Simulation summary

crystal & space group & case & observed & method & remark & result \\
\hline
L12 Ag3Mg & - & - & - & PET-OMAD-S (machine-learned potential) & - & VRH shear modulus G 36.59 GPa; Hill-averaged Young's modulus 96.59 GPa; elastic modulus C11 120.8 GPa; elastic modulus C12 73.57 GPa; elastic modulus C44 49.05 GPa; isotropic Poisson ratio (VRH) 0.320 \\
Zr2Ir & I4/mcm, No. 140 & - & - & r2SCAN+rVV10 & doubtful: it includes the strain energy of another functional's geometry & ΔE_f -0.7 eV/atom \\
wurtzite InN & P63mc & +1.5% biaxial strain in the (0001) plane & InN (wurtzite, P63mc): electron mobility = 3200 cm²/(V s) (298 K, low doping); unstrained InN (wurtzite, P63mc): hole mobility = 30 cm²/(V s) (300 K) & PBEsol on HSE06 bands with spin–orbit coupling & - & directionally averaged electron mobility at 300 K 5119 cm²/(V s); electron mobility μ_n (avg. in strained plane, T = 300 K) 5560 cm²/(V s); out-of-plane component of the electron mobility μ_n under in-plane strain (300 K) 4237 cm²/(V s); μ_h (300 K, directional average) 61.46 cm²/(V s); mean in-plane hole mobility at 300 K (plane of strain) 46.57 cm²/(V s); hole mobility perpendicular to the strained plane at 300 K 91.24 cm²/(V s) \\
ordered ZnS0.5Te0.5 & P3m1, No. 156 & (0001)-plane biaxial strain: -3% & - & PBEsol & - & average volume per atom 22 Å3/atom \\
CuAu-ordered GaAlN2 & P-4m2 & +1% biaxial strain in the (001) plane, other dimensions held & - & PBEsol & doubtful & mean in-plane stress σ_∥ (positive = tensile) 4.052 GPa \\
Ti2CSn MAX phase & - & +2% axial strain along [0001] at fixed cross-section & - & r²SCAN & - & density of electronic states g(E) within roughly 0.2 eV on either side of the Fermi level 0.459 states/eV per atom; energy difference ΔE with respect to the unstrained lattice 4.961 meV per atom; uniaxial stress (tension positive) 5.188 GPa \\
CaAl2S4 (calcium thioaluminate) & I-4, No. 82 & - & - & PBEsol & doubtful & hole effective mass (harmonic mean over directions) 1.252 m_e \\
In2GaN3 & P-3m1, No. 164 & lattice parameters set to Sc2GaN3 values & - & PBEsol & - & average electron effective mass 0.25 m_e \\